When Na2VS2F (C2/m) (+3.38% shear strain between [010] and [100]) is calculated with HSE06, the net spin moment is 0.00 μB/atom. When tetragonal Cu9 Mn2 Sb1 (#123) (external pressure of 4.5 GPa) is calculated with LDA, the calculated band gap is 0.00 eV. We ran r2SCAN+D3(BJ) on monoclinic ordered In0.5Al0.5Cl3 (#5) and found that its optical absorption threshold at 10 per micron is 4.776 eV, its reflectance at 589 nm is 9.383 %, its index of refraction at 589 nm is 1.883, its imaginary part of the refractive index at 589 nm is 0.000, its index of refraction at 193 nm is 2.095 and its imaginary part of the refractive index at 193 nm is 0.302. When hexagonal Ba1 Ge1 O6 Te1 (#188) is calculated with GGA-PBEsol, the E_f is -1.93 eV/atom. We ran r²SCAN on hexagonal Co5 Ir1 (#189) and found that its atomic volume is 11.4 Å³ per atom. When orthorhombic Ba5 S2 Se2 Te1 (#71) is calculated with GAM, the calculated band gap is 1.96 eV. When TaAg8 (I4/mmm) (at 8 GPa) is calculated with MACE-MPA-0 (machine-learned potential), the atomic volume is 16.9 Å³ per atom. We ran LDA on trigonal Ge1 O6 Pb1 Se1 (#149) (uniaxial [0001] strain of -1.5%) and found that its strain energy is 1.248 meV/atom and its applied uniaxial stress (σ > 0 for tension) is -1.827 GPa. We ran PET-OMAD-S (machine-learned potential) on TiPtGe (P4/nmm) and found that its atomic volume is 18.2 Å³ per atom. When cubic Al1 F3 Nb1 (#221) is calculated with HSE06, the electronic DOS in a window of about ±0.2 eV centered on the Fermi energy is 1.051 states/eV per atom. We ran r²SCAN on cubic La1 O6 Os1 Ra2 (#225) ((001) biaxial strain, ε = +1%) and found that its optical absorption threshold at 10 per micron is 3.219 eV, its reflectance at 589 nm is 17.04 %, its index of refraction at 589 nm is 2.406, its imaginary part of the refractive index at 589 nm is 0.001, its index of refraction at 193 nm is 2.803 and its imaginary part of the refractive index at 193 nm is 1.033. We ran r²SCAN on orthorhombic Ag1 Cl1 H2 O1 (#51) ((001) biaxial strain, ε = -1%) and found that its calculated direct gap Eg,dir is 2.020 eV.